Simulation summary

We ran hybrid DFT (HSE06) on monoclinic MgCd3TeSe3 (Cm, monoclinic) and found that its calculated min. direct gap is 1.685 eV.
We ran r²SCAN+rVV10 on rhombohedral Si3Cr2C2N3 (R3m, rhombohedral) (at 16 GPa) and found that its N(E) within ~0.2 eV of E_F is 0.151 states/eV per atom, its spin polarisation in the vicinity of the Fermi level is -82.20 % and its maximum spin magnetic moment on a single atom is 2.633 Bohr magnetons.
We ran MACE-MPA-0 (machine-learned potential) on Co3NiAl2 (Cm) (-1.6% biaxial strain in the (100) plane) and found that its atomic volume is 12 A^3/atom.
We ran SOGGA on triclinic C16H48Ge4In2P2 (P-1, triclinic) and found that its electron band mass is 0.51 m_0.
We ran hybrid DFT (HSE06) on monoclinic Lu3SbO3 (C2/m, monoclinic) and found that its calculated min. direct gap is 1.388 eV.
When tetragonal zircon BiVO4 (-1.2% biaxial strain in the (001) plane) is calculated with DFT (PBEsol), the calculated VBM–CBM gap is 2.4 eV.
When orthorhombic MnPdPtNi intermetallic (Pmmm, orthorhombic) is calculated with vdW-DF2, the N(E) within ~0.2 eV of E_F is 0.883 states/eV per atom, the mean carrier speed at the Fermi energy is 3.264 10⁵ m/s, the spin polarisation in the vicinity of the Fermi level is -5.62 % and the maximum spin magnetic moment on a single atom is 3.507 Bohr magnetons.
When HgIn4Sb4Se (R3m) (+0.8% uniaxial strain along [11-20]) is calculated with PET-OMat-S (machine-learned potential), the E_strain is 0.292 meV atom⁻¹ and the uniaxial stress (tension positive) is 0.347 GPa.